adsorbate-free β-Ga2O3(010), Cl atom (bonded to Hf, and to Ga of the surface) of intact adsorbed HfCl4, 0.73 nm⁻² coverage by r²SCAN+rVV10 (remark: the surface is metastable, as it has a lower form; at best metastable, as a reacted form is lower; a bond of the surface opens) -> bond length d(Cl-Hf) 2.68 Å, Cl(adsorbate)-Ga(surface) bond distance 2.27 Å, height h above the top non-H atom of the adsorbate-free slab 2.1 Å
hydroxylated monoclinic HfO2(-111), with 2.3 terminal OH and 2.3 bridging OH per nm², Cl atom (bonded to Hf of the surface) of reacted WCl6 (split into Cl5W (on Hf and O) and Cl (on Hf)), coverage 0.76 per nm² by r²SCAN+rVV10 (remark: other products may be lower) -> Cl(adsorbate)-Hf(surface) bond distance 2.47 Å, height h above the top non-H atom of the adsorbate-free slab 0.9 Å
GaN(10-10), with one F on each top Ga and one H on each top N, Cl atom (in Cl4Hf; bonded to Hf; accepting an H bond from N; one of 3 alike) of reacted HfCl4 (turned into Cl4FHf (with F from the slab, on F and Ga)), coverage 1.01 per nm² by r²SCAN+rVV10 (remark: other products may be lower) -> bond length d(Cl-Hf) 2.41 Å, H-to-acceptor distance in the hydrogen bond received from nitrogen 2.49 Å, height h above the top non-H atom of the adsorbate-free slab 1.7 Å